Computed values

Within r²SCAN, cubic NbWCr$_{4}$ [F$\bar{4}$3m, No. 216] is found to have an electric field gradient V$_{zz}$ at Nb of 0.00 ×10²¹ V/m², an electric field gradient V$_{zz}$ at W of 0.00 ×10²¹ V/m², an electric field gradient V$_{zz}$ at Cr of -2.13 ×10²¹ V/m², a chromium electric field gradient (EFG) asymmetry parameter of 0.00, a modulus of the chromium nuclear quadrupole coupling e²Qq/h of 7.73 MHz and a highest zero-field quadrupole resonance frequency of the Cr nuclei of 3.86 MHz.
Within r²SCAN, Sc5Pt2As [I4/mcm] is found to have an electric field gradient V$_{zz}$ at As of 2.85 ×10²¹ V/m², an arsenic electric field gradient (EFG) asymmetry parameter of 0.00, a modulus of the arsenic nuclear quadrupole coupling e²Qq/h of 21.4 MHz and a highest zero-field quadrupole resonance frequency of the As nuclei of 10.7 MHz.
monoclinic Ni$_{2}$Au$_{3}$Zn$_{4}$ [C2/m, No. 12] was studied in r²SCAN, where its electric field gradient V$_{zz}$ at Ni equals 2.47 ×10²¹ V/m², its nickel electric field gradient (EFG) asymmetry parameter equals 0.21, its modulus of the nickel nuclear quadrupole coupling e²Qq/h equals 9.69 MHz and its highest zero-field quadrupole resonance frequency of the Ni nuclei equals 4.88 MHz.
Within r²SCAN, monoclinic RhGeTe [P2$_{1}$/c, No. 14] is found to have an electric field gradient V$_{zz}$ at Rh of 3.81 ×10²¹ V/m², a rhodium electric field gradient (EFG) asymmetry parameter of 0.11, an electric field gradient V$_{zz}$ at Ge of -18.9 ×10²¹ V/m², a germanium electric field gradient (EFG) asymmetry parameter of 0.10, a modulus of the germanium nuclear quadrupole coupling e²Qq/h of 89.8 MHz and a highest zero-field quadrupole resonance frequency of the Ge nuclei of 15.0 MHz.
Within r²SCAN+rVV10, KTl2BiI6 [R3] is found to have an electric field gradient V$_{zz}$ at K of 0.72 ×10²¹ V/m², a potassium electric field gradient (EFG) asymmetry parameter of 0.00, a modulus of the potassium nuclear quadrupole coupling e²Qq/h of 1.05 MHz, a highest zero-field quadrupole resonance frequency of the K nuclei of 0.525 MHz, an electric field gradient V$_{zz}$ at Bi of -0.68 ×10²¹ V/m² and a bismuth electric field gradient (EFG) asymmetry parameter of 0.00.
monoclinic AgZn$_{3}$Ga$_{4}$ [C2/m, No. 12] was studied in r²SCAN, where its electric field gradient V$_{zz}$ at Ag equals 4.02 ×10²¹ V/m² and its silver electric field gradient (EFG) asymmetry parameter equals 0.00.
Within r²SCAN, rhombohedral Ba$_{2}$PdPtCu$_{6}$ [R$\bar{3}$m, No. 166] is found to have an electric field gradient V$_{zz}$ at Ba of -8.27 ×10²¹ V/m², a barium electric field gradient (EFG) asymmetry parameter of 0.00, a modulus of the barium nuclear quadrupole coupling e²Qq/h of 47.2 MHz, a highest zero-field quadrupole resonance frequency of the Ba nuclei of 23.6 MHz, an electric field gradient V$_{zz}$ at Cu of -7.34 ×10²¹ V/m² and a copper electric field gradient (EFG) asymmetry parameter of 0.72.
Within r²SCAN+rVV10, triclinic C$_{16}$H$_{12}$N$_{2}$OS [P$\bar{1}$, No. 2] is found to have an electric field gradient V$_{zz}$ at O of -13.7 ×10²¹ V/m², an oxygen electric field gradient (EFG) asymmetry parameter of 0.45, a modulus of the oxygen nuclear quadrupole coupling e²Qq/h of 8.51 MHz, a highest zero-field quadrupole resonance frequency of the O nuclei of 2.46 MHz, an electric field gradient V$_{zz}$ at S of -23.8 ×10²¹ V/m² and a sulfur electric field gradient (EFG) asymmetry parameter of 0.78.
orthorhombic Y$_{3}$Co$_{3}$Zn [Cmcm, No. 63] was studied in r²SCAN, where its electric field gradient V$_{zz}$ at Zn equals 7.51 ×10²¹ V/m², its zinc electric field gradient (EFG) asymmetry parameter equals 0.90, its modulus of the zinc nuclear quadrupole coupling e²Qq/h equals 22.1 MHz and its highest zero-field quadrupole resonance frequency of the Zn nuclei equals 5.95 MHz.
ErReB4 [Pbam] was studied in r²SCAN, where its electric field gradient V$_{zz}$ at Re equals 9.19 ×10²¹ V/m², its rhenium electric field gradient (EFG) asymmetry parameter equals 0.42, its modulus of the rhenium nuclear quadrupole coupling e²Qq/h equals 431 MHz and its highest zero-field quadrupole resonance frequency of the Re nuclei equals 125 MHz.
Within r²SCAN+U, CsPuBr2Cl6 [P-1] is found to have an electric field gradient V$_{zz}$ at Cs of 2.97 ×10²¹ V/m², a cesium electric field gradient (EFG) asymmetry parameter of 0.87, a modulus of the cesium nuclear quadrupole coupling e²Qq/h of 0.246 MHz, a highest zero-field quadrupole resonance frequency of the Cs nuclei of 0.048 MHz, an electric field gradient V$_{zz}$ at Br of 104 ×10²¹ V/m² and a bromine electric field gradient (EFG) asymmetry parameter of 0.09.
Dy3Ga5O12 [Ia-3d] was studied in r²SCAN, where its electric field gradient V$_{zz}$ at O equals 5.92 ×10²¹ V/m², its oxygen electric field gradient (EFG) asymmetry parameter equals 0.65, its modulus of the oxygen nuclear quadrupole coupling e²Qq/h equals 3.67 MHz and its highest zero-field quadrupole resonance frequency of the O nuclei equals 1.03 MHz.
MgTi2O4 [Imma] was studied in r²SCAN+U, where its electric field gradient V$_{zz}$ at Mg equals -0.31 ×10²¹ V/m², its magnesium electric field gradient (EFG) asymmetry parameter equals 0.85, its modulus of the magnesium nuclear quadrupole coupling e²Qq/h equals 1.47 MHz and its highest zero-field quadrupole resonance frequency of the Mg nuclei equals 0.400 MHz.
monoclinic Fr$_{2}$AmB$_{2}$O$_{7}$ [C2/c, No. 15] was studied in r²SCAN, where its electric field gradient V$_{zz}$ at Fr equals -20.0 ×10²¹ V/m², its francium electric field gradient (EFG) asymmetry parameter equals 0.99, its electric field gradient V$_{zz}$ at B equals 2.46 ×10²¹ V/m², its boron electric field gradient (EFG) asymmetry parameter equals 0.46, its modulus of the boron nuclear quadrupole coupling e²Qq/h equals 2.42 MHz and its highest zero-field quadrupole resonance frequency of the B nuclei equals 1.25 MHz.
tetragonal NaYCr$_{2}$O$_{8}$ [I$\bar{4}$m2, No. 119] was studied in r²SCAN, where its electric field gradient V$_{zz}$ at Na equals 0.65 ×10²¹ V/m², its sodium electric field gradient (EFG) asymmetry parameter equals 0.00, its modulus of the sodium nuclear quadrupole coupling e²Qq/h equals 1.63 MHz, its highest zero-field quadrupole resonance frequency of the Na nuclei equals 0.815 MHz, its electric field gradient V$_{zz}$ at Y equals 1.70 ×10²¹ V/m² and its yttrium electric field gradient (EFG) asymmetry parameter equals 0.00.
tetragonal YZrSn [P4/nmm, No. 129] was studied in r²SCAN, where its electric field gradient V$_{zz}$ at Sn equals -0.53 ×10²¹ V/m² and its tin electric field gradient (EFG) asymmetry parameter equals 0.00.